Formula; Space group; System; experimental value; Method; Remark; Computed band gap Eg [eV]
Ni₂PdSn; P6₃/mmc; -; -; BEEF-vdW; -; 0.0
CaY₂GeO₆; R3̄; -; -; MS1; -; 5.0
cubic boron monoarsenide; F4̄3m; -2% uniaxial strain parallel to [001]; unstrained BAs (cubic, F-43m): band gap = 1.81 eV; evGW0@r2SCAN; -; 1.6
calcium astatide (CaAt₂); P3̄m1; -; -; HSE06+D3; -; 3.9
ZrTiTe₄; P2/m; (100) in-plane biaxial strain of -1.2%; -; r2SCAN-L; -; 0.0
PrRuSi; P4/nmm; -; -; MS-B86bl; 4f levels left out; 0.0
VMoSSe3; P3m1; on the lattice of NbMoSSe3; -; PBEsol+DMFT; -; 0.0
zinc metagermanate ilmenite; -; (0001) in-plane biaxial strain of -2.4%; -; DSH; -; 6.1